HSE06-D3//r2SCAN+rVV10 gives HexSH adsorbed on Si0.5Ge0.5(100)-(2×1), with one H on each dimer atom (non-dissociative adsorption, θ = 0.82 nm⁻²) (remark: not checked against measurements; one random arrangement of the alloy) an energy of adsorption, negative when adsorption is favorable of -0.66 eV.
RPBE//rev-vdW-DF2 gives Ni(111) with adsorbed BCl₃ (remark: the same calculation in rev-vdW-DF2 missed its lab check) an Ead (negative = bound) of 0.16 eV and a ΔEf (vs. HCl(g), BH₃(g), H₂(g)) of -1.97 eV.
r2SCAN+rVV10 in VASP predicts that AlEt3 adsorbed on bare α-quartz SiO2(0001), closed by siloxane bridges (non-dissociative adsorption, θ = 0.70 nm⁻²) (remark: not checked against measurements; counts from the monomer, though the vapour can be largely dimers) has an energy of adsorption, negative when adsorption is favorable of -0.69 eV.
vdW-DF2 gives Mo(NtBu)2(NMe2)2 adsorbed on TiN(111), with a full layer of O in the places of the next N (coverage 0.68 per nm², intact) (remark: not checked against measurements; an idealized termination; a bond of the surface opens) an energy of adsorption, negative when adsorption is favorable of -2.30 eV.
r2SCAN+rVV10 predicts that C₂H₂ on the 2×1 Si(100) surface, each dimer half OH- and half H-terminated, with the OH ends all on one side of the row (non-dissociative adsorption, θ = 0.85 nm⁻²) (remark: not checked against measurements; at best metastable, as a reacted form is lower in r2SCAN+rVV10) has an energy of adsorption, negative when adsorption is favorable of -0.35 eV.
r2SCAN+rVV10//rev-vdW-DF2 gives Cu(111) with adsorbed CuF (remark: the same calculation in rev-vdW-DF2 missed its lab check) an Ead (negative = bound) of -2.92 eV and a formation energy referenced to solid Cu and gas-phase HF and H₂ of 0.53 eV.
r2SCAN+rVV10 predicts that H₂O₂ adsorbed on single-layer MoS₂ without a substrate (non-dissociative adsorption, θ = 0.72 nm⁻²) (remark: not checked against measurements) has an energy of adsorption, negative when adsorption is favorable of -0.23 eV.
HSE06-D3//r2SCAN+rVV10 predicts that CHF₃ on hydroxylated α-Al₂O₃(0001) with 15.3 bridging OH per nm² (non-dissociative adsorption, θ = 0.73 nm⁻²) (remark: not checked against measurements) has an energy of adsorption, negative when adsorption is favorable of -0.37 eV.
rev-vdW-DF2//r2SCAN+rVV10 gives Zr(NEtMe)4 adsorbed on bare Ge(100), with buckled dimers (p(2×2)) (non-dissociative adsorption, θ = 0.39 nm⁻²) (remark: the same calculation in r2SCAN+rVV10 missed its lab check) an energy of adsorption, negative when adsorption is favorable of -2.07 eV.
ωB97M-V//r2SCAN+rVV10 predicts that AlMe2Cl adsorbed on the bare GaN(101̄0) surface (non-dissociative adsorption, θ = 1.01 nm⁻²) (remark: not checked against measurements; counts from the monomer, though the vapour can be largely dimers; at best metastable, as a reacted form is lower in r2SCAN+rVV10) has an energy of adsorption, negative when adsorption is favorable of -3.05 eV.
r2SCAN+rVV10//rev-vdW-DF2 predicts that CH₃Br/γ-TiAl(110) (Al-terminated) (remark: the same calculation in rev-vdW-DF2 missed its lab check; the slab's lower magnetic state isn't used) has an Ead (negative = bound) of -0.39 eV and a ΔEf (vs. CH₄(g), HBr(g), H₂(g)) of 0.45 eV.
RPA@PBEsol//r2SCAN+rVV10 gives SiCl₄* on bixbyite Y₂O₃(111) fluorinated with 3.1 bridging F per nm² (non-dissociative adsorption, θ = 0.52 nm⁻²) (remark: not checked against measurements; at best metastable, as a reacted form is lower in r2SCAN+rVV10) an energy of adsorption, negative when adsorption is favorable of -1.41 eV.